First-principles data

crystal  system  method  remark  N-H bond distance [Å]  N-Si bond distance [Å]  d(N–W_ads) [Å]  r(H···A) as hydrogen-bond acceptor from N–H [Å]  donated H-bond length (H···N) [Å]
(0001) surface of β-Si$_{3}$N$_{4}$ with NH$_{2}$ and NH coverages of 6.0 and 6.0 nm⁻²  surface N atom (bonded to H and Si, and to W of the adsorbate; accepting an H bond from N, donating an H bond to N; level with the adsorbate-free surface's top heavy atom) beside the adsorbed product of the step N-W(NtBu)2(NMe2)* + NH3 → N-W(NtBu)2(NH2)* + HNMe2 (earlier: W(NtBu)2(NMe2)2 binds at N-H and loses NMe2 as HNMe2), surface coverage 0.67 nm⁻²  r²SCAN+rVV10  the product may have lower forms  1.03  1.73  1.96  2.39  1.98